DFT results

Formula; Case; Functional; Remark; Result
bare monoclinic ZrO2(-111); "surface Zr atom (bonded to 6 O and H, and to Si of the adsorbate; 1.3 Å below the adsorbate-free surface's top heavy atom) beside reacted Si2H6 (split into SiH3 (on O) and SiH3 (on Zr)), coverage 0.75 per nm²"; HSE06 ΔSCF on r2SCAN+rVV10 geometries; "its lab check passed, but had no case like this; other products may be lower; less sure, as electrons probably drifted into a level that the hole pulls down; less sure for a transition metal in a compound"; Zr 3d5/2 relative binding energy (substrate line set to zero) -0.01 eV
L10 TiGa; monocrystalline with (111) top facet, current flow along [11̄0], zero surface specularity; r2SCAN + a Boltzmann size-effect model; "not checked against measurements; its bulk resistivity comes from a calculation that missed its lab check"; "ρ(295 K) of a square wire, w = h = 5 nm 32.1 μΩ cm; ρ(295 K) of a square wire, w = h = 10 nm 21.6 μΩ cm; ρ(295 K) of a square wire, w = h = 20 nm 16.5 μΩ cm"
a-InGaZnO (In:Ga:Zn = 2:1:1); "O atom (of a hydroxyl; neighbours In at 2.17 Å (which has 6 O), In at 2.25 Å (6 O), In at 2.29 Å (6 O); H at 0.967 Å; 0.97 Å from the defect) at interstitial H (charge +1; as a hydroxyl; nearest metals In at 2.7 Å, In at 2.7 Å, In at 2.8 Å, In at 3.2 Å and Ga at 3.4 Å)"; r2SCAN meta-GGA; "not checked against measurements; a learned potential made the glass; without the cell's charged background, about 0.2 eV higher per unit of positive charge; with the core hole its sign may differ"; "ΔEB(O 1s, initial state) with respect to the pristine-film O average 1.30 eV; defect-induced initial-state shift in the O 1s binding energy of the same atom 1.89 eV"
a-InGaZnO (In:Ga:Zn = 3:1:2); "O atom (bonded to 1 In, 1 Ga and 2 Zn; 2.91 Å from the defect) at an O vacancy holding two H (charge +2; as one H on metal and a hydroxyl; the missing O was bonded to 2 In and 1 Ga; nearest metals Ga at 1.8 Å, In at 2.2 Å, In at 2.4 Å, Ga at 3.4 Å and Zn at 3.5 Å)"; r2SCAN meta-GGA; "not checked against measurements; a learned potential made the glass; without the cell's charged background, about 0.2 eV higher per unit of positive charge; with the core hole its sign may differ"; "ΔEB(O 1s, initial state) with respect to the pristine-film O average 1.34 eV; defect-induced initial-state shift in the O 1s binding energy of the same atom 0.39 eV"